compound, space group, method, result
CaZrSb (calcium zirconium antimonide), "P4/nmm, #129", r2SCAN+rVV10, field gradient Vzz (Ca) -1.85 ×10²¹ V/m²; field gradient's asymmetry (Ca) 0.00; quadrupole coupling size (Ca) 1.83 MHz; highest NQR line (Ca) 0.391 MHz; field gradient Vzz (Zr) 3.07 ×10²¹ V/m²; field gradient's asymmetry (Zr) 0.00
LaY3O6 (lanthanum yttrium oxide), "Ia-3, #206", r2SCAN, field gradient Vzz (La) 25.9 ×10²¹ V/m²; field gradient's asymmetry (La) 0.00; quadrupole coupling size (La) 129 MHz; highest NQR line (La) 27.7 MHz; field gradient Vzz (Y) -4.96 ×10²¹ V/m²; field gradient's asymmetry (Y) 0.35
Ti5Co6Pd intermetallic, "Cmmm, #65", r2SCAN, field gradient Vzz (Pd) 1.14 ×10²¹ V/m²; field gradient's asymmetry (Pd) 0.79; quadrupole coupling size (Pd) 18.1 MHz; highest NQR line (Pd) 4.97 MHz
Sr3AgAl4, Pmmn, r2SCAN, field gradient Vzz (Ag) -12.0 ×10²¹ V/m²; field gradient's asymmetry (Ag) 0.75
Ba2Mg3Cu2 intermetallic, "C2/m, #12", r2SCAN, field gradient Vzz (Ba) -7.95 ×10²¹ V/m²; field gradient's asymmetry (Ba) 0.69; quadrupole coupling size (Ba) 45.4 MHz; highest NQR line (Ba) 24.4 MHz; field gradient Vzz (Cu) 3.81 ×10²¹ V/m²; field gradient's asymmetry (Cu) 0.46
Sr3Rh2Ga, Pnma, r2SCAN, field gradient Vzz (Ga) 10.0 ×10²¹ V/m²; field gradient's asymmetry (Ga) 0.17; quadrupole coupling size (Ga) 41.3 MHz; highest NQR line (Ga) 20.8 MHz
LiTlZrSe3 (lithium thallium zirconium selenide), "P2_1/m, #11", r2SCAN+rVV10, field gradient Vzz (Li) 0.017 ×10²¹ V/m²; field gradient's asymmetry (Li) 0.23; quadrupole coupling size (Li) 0.017 MHz; highest NQR line (Li) 0.008 MHz; field gradient Vzz (Tl) -5.70 ×10²¹ V/m²; field gradient's asymmetry (Tl) 0.94
Sc2Ir5SiB2, "P4/mbm, #127", r2SCAN, field gradient Vzz (B) -0.38 ×10²¹ V/m²; field gradient's asymmetry (B) 0.20; quadrupole coupling size (B) 0.369 MHz; highest NQR line (B) 0.186 MHz
Ni4CoFeS8 (nickel cobalt iron sulfide), "F-43m, #216", r2SCAN, field gradient Vzz (Ni) -1.83 ×10²¹ V/m²; field gradient's asymmetry (Ni) 0.00; quadrupole coupling size (Ni) 7.17 MHz; highest NQR line (Ni) 3.59 MHz; field gradient Vzz (Co) 0.00 ×10²¹ V/m²; field gradient Vzz (Fe) 0.00 ×10²¹ V/m²
CaYIr4Ge4 (calcium yttrium iridium germanide), "P4/mmm, #123", r2SCAN, field gradient Vzz (Ca) -1.92 ×10²¹ V/m²; field gradient's asymmetry (Ca) 0.00; quadrupole coupling size (Ca) 1.90 MHz; highest NQR line (Ca) 0.406 MHz; field gradient Vzz (Y) -5.12 ×10²¹ V/m²; field gradient's asymmetry (Y) 0.00
Rb3KZn2F9 (rubidium potassium zinc fluoride), "P-3m1, #164", r2SCAN, field gradient Vzz (K) -2.81 ×10²¹ V/m²; field gradient's asymmetry (K) 0.00; quadrupole coupling size (K) 4.10 MHz; highest NQR line (K) 2.05 MHz; field gradient Vzz (Zn) 1.11 ×10²¹ V/m²; field gradient's asymmetry (Zn) 0.00
PbFeBr5 (lead iron bromide), "C2/c, #15", r2SCAN+U+rVV10, field gradient Vzz (Pb) -28.4 ×10²¹ V/m²; field gradient's asymmetry (Pb) 0.41; field gradient Vzz (Fe) 1.05 ×10²¹ V/m²; field gradient's asymmetry (Fe) 0.88